{"formula": "SbIF2", "sg": "Cm", "xc": "rev-vdW-DF2", "formation energy [eV per atom]": -1.6}
{"formula": "cubic ordered Zr0.25Ti0.75Fe2Si", "sg": "Pm-3m", "xc": "r²SCAN", "formation energy [eV per atom]": -0.4}
{"formula": "CuTaBr3Cl3", "sg": "R3", "xc": "r²SCAN+D4", "calculated density [g/cm3]": 4.40, "formation energy ΔE_cp relative to the most competing phases [meV per atom]": 26}
{"formula": "cubic SrTl", "sg": "Pm-3m", "xc": "r²SCAN", "magnetization M [μ_B/atom]": 0.0}
{"formula": "ScZr2O5Br", "sg": "P21/m", "xc": "r²SCAN+D4", "total (electronic + ionic) dielectric constant": 15}
{"formula": "anti-Ruddlesden–Popper Ca4As2O", "sg": "I4/mmm", "xc": "HSE", "volume [Å3/atom]": 23}
{"formula": "Ti2CF2 MXene", "xc": "GGA-PBEsol", "magnetization M [μ_B/atom]": 0.0}
{"formula": "rhombohedral Ho2AgBiO6", "sg": "R3", "xc": "r²SCAN", "volume [Å3/atom]": 15}
{"formula": "hexagonal ThIr3B2", "sg": "P6/mmm", "xc": "r²SCAN+rVV10", "formation energy [eV per atom]": -0.7}
{"formula": "trigonal PdZrSe2S2", "sg": "P-3m1", "xc": "r²SCAN+rVV10", "magnetization M [μ_B/atom]": 0.0}
{"formula": "orthorhombic Re2Si", "sg": "Pnma", "xc": "time-dependent r²SCAN", "TDDFT principal electron energy-loss peak position [eV]": 26.0}
{"formula": "monoclinic Ca4MgSi2N6", "sg": "C2/m", "xc": "r²SCAN", "magnetization M [μ_B/atom]": 0.0}